HSE (33% exact exchange) defect energies in mass action predicts that SnS:Li ([Li] = 10^18.75 cm⁻³, growth temperature 400 °C, anion share 0.8) has a log₁₀(p/cm⁻³) of 18.81, a common logarithm of the compensating charge per cubic centimetre of 13.08 and a supersaturation in energy terms of -0.222 eV.

VASP (PBEsol with hybrid band edges) predicts that 3C-SiC, doped with 10^16.5 cm⁻³ Al, grown at 1200 °C with anion share 1 has a log₁₀(p/cm⁻³) of 16.49, an acceptor ionization energy of 0.0839 eV and a supersaturation in energy terms of -0.825 eV.

Our DFT code (r2SCAN) gives GaAs:Mg ([Mg] = 10^17.8 cm⁻³, growth temperature 850 °C, anion share 1) a log₁₀(p/cm⁻³) of 17.73, an acceptor ionization energy of 0.0208 eV, a log₁₀ of the solubility C_sol in cm⁻³ of 19.18 and a supersaturation in energy terms of -0.525 eV.

VASP (PBEsol with hybrid band edges) gives cadmium-doped GaSe with a dopant concentration of 10^17.55 cm⁻³, grown at 800 °C with anion share 1 and a hydrogen partial pressure of 10^0 bar a log₁₀(p/cm⁻³) of 16.46, a common logarithm of the compensating charge per cubic centimetre of 16.88 and a supersaturation in energy terms of -0.00222 eV.

VASP (PBEsol) predicts that a crystal of GaSb with zinc doping of 10^19.82 per cm³, thermally annealed at 450 °C following 450 °C growth at anion share 0.7 under hydrogen at 10^−1 bar has a log₁₀(p/cm⁻³) of 19.82, a common logarithm of the compensating charge per cubic centimetre of 12.95 and a supersaturation in energy terms of -0.424 eV.